DFT results

According to r²SCAN+rVV10, S-substituted tetragonal Hf0.5Zr0.5O2 (P42/nmc) with S on 1.56% of the anion sites (zero stress, one Hf16Zr16O63S special quasirandom structure (SQS)) has an effective coordination number of S of 3.9 and an average length of bonds to S of 2.494 Å.